Q: What does r²SCAN+rVV10 give for Ba2MnPaS5 [Cmc21]?
A: The mean electron effective mass is 0.74 electron masses.

Task: estimate the r²SCAN+U result for Ca4MnFe3O10 [P21/c].
Answer: mean electron effective mass 0.70 electron masses

Q: What does r²SCAN+rVV10 give for tetragonal EuCs2I2Cl2 [I4/mmm]?
A: The mean electron effective mass is 0.66 electron masses.

Task: estimate the DFT-r2SCAN result for triclinic V2CaK2O7 [P-1].
Answer: mean electron effective mass 18.00 electron masses

Task: estimate the r²SCAN+rVV10 result for UOICl [R3m].
Answer: mean electron effective mass 4.70 electron masses

Task: estimate the DFT-r2SCAN result for Tb3YN4 [Cmmm].
Answer: mean electron effective mass 0.19 electron masses

Task: estimate the DFT-r2SCAN result for tetragonal Ga2AgNaS4 [I-4].
Answer: mean electron effective mass 0.24 electron masses

Task: estimate the r²SCAN+rVV10 result for orthorhombic Cs3Br2Cl [Immm].
Answer: mean electron effective mass 0.40 electron masses

Q: What does DFT-r2SCAN give for tetragonal GaHg2CuS4 [I-4]?
A: The mean electron effective mass is 0.06 electron masses.

Task: estimate the DFT-r2SCAN result for tetragonal Cu2SrF8 [I-4].
Answer: mean electron effective mass 17.00 electron masses

Q: What does r²SCAN+U give for PbBi2Fe2TiO9 [Cmm2]?
A: The mean electron effective mass is 0.88 electron masses.

Q: What does r²SCAN+rVV10 give for triclinic PdAsF6Br [P1]?
A: The mean electron effective mass is 0.27 electron masses.

Q: What does DFT-r2SCAN give for rhombohedral La3PbO6 [R-3]?
A: The mean electron effective mass is 1.80 electron masses.

Task: estimate the DFT-r2SCAN result for MnSe [R-3m].
Answer: mean electron effective mass 1.10 electron masses

Task: estimate the r²SCAN+rVV10 result for CsKAgSb [P21/m].
Answer: mean electron effective mass 0.39 electron masses

Task: estimate the r²SCAN+rVV10 result for triclinic C13H9ClN2O4 [P-1].
Answer: mean electron effective mass 10.00 electron masses

Task: estimate the r²SCAN+U result for orthorhombic CeLa3O4Cl4 [Pmm2].
Answer: mean electron effective mass 2.00 electron masses

Q: What does DFT-r2SCAN give for CaAl2Ge2O8 [P-3]?
A: The mean electron effective mass is 0.46 electron masses.

Task: estimate the r²SCAN+U result for monoclinic MoYBa2O6 [P2_1/c].
Answer: mean electron effective mass 0.85 electron masses

Q: What does DFT-r2SCAN give for rhombohedral BaCa2As2O8 [R-3]?
A: The mean electron effective mass is 0.47 electron masses.

Task: estimate the r²SCAN+rVV10 result for trigonal Cd2CaCs3Br9 [P-3m1].
Answer: mean electron effective mass 0.30 electron masses

Q: What does r²SCAN+rVV10 give for KCa2Br5 [Immm]?
A: The mean electron effective mass is 0.40 electron masses.

Q: What does r²SCAN+rVV10 give for orthorhombic Nb2Cs5S4Cl9 [Immm]?
A: The mean electron effective mass is 5.60 electron masses.

Task: estimate the r²SCAN+rVV10 result for PbAc2S4 [I-42d].
Answer: mean electron effective mass 0.45 electron masses

Q: What does r²SCAN+rVV10 give for KCuTcCl6 [P-31c]?
A: The mean electron effective mass is 6.80 electron masses.

Q: What does r²SCAN+U+rVV10 give for triclinic V6O5F19 [P1]?
A: The mean electron effective mass is 9.30 electron masses.

Q: What does r²SCAN+rVV10 give for triclinic CuKI2Br6 [P-1]?
A: The mean electron effective mass is 1.40 electron masses.

Task: estimate the r²SCAN+rVV10 result for GeSe [Cmcm].
Answer: mean electron effective mass 0.27 electron masses

Q: What does r²SCAN+rVV10 give for BaAgAs [P-6m2]?
A: The mean electron effective mass is 0.07 electron masses.

Q: What does r²SCAN+rVV10 give for orthorhombic Rb2Se5 [P2_12_12_1]?
A: The mean electron effective mass is 1.10 electron masses.

Q: What does r²SCAN+rVV10 give for monoclinic InYCl4 [C2/c]?
A: The mean electron effective mass is 2.00 electron masses.

Task: estimate the DFT-r2SCAN result for KNa2ZrF8 [P2/m].
Answer: mean electron effective mass 32.00 electron masses